First-principles data

DFT-HSE06 gives Nb6IrRh in Pm-3 (remark: doubtful: it includes the strain energy of another functional's geometry) an enthalpy of formation of -0.50 eV/atom.
DFT-r2SCAN gives Si5C in I-4m2, tetragonal (+1.5% biaxial strain in the (001) plane) a density of states within about 0.2 eV of the Fermi energy of 0.027 states/eV per atom, an elastic strain energy of 4.964 meV per atom and an average in-plane normal stress (+ tensile, − compressive) of 3.182 GPa.
PET-OMat-S (machine-learned potential) predicts that RhAl3 in P6_3/mmc, hexagonal has a lowest q = 0 optical phonon frequency ν_opt (minus sign if imaginary) of 80.36 cm^-1.
rVV10 predicts that YGaH6 in R-3m, rhombohedral (+2% biaxial strain in the (0001) plane, other dimensions held) has a calculated band-gap energy of 0.00 eV.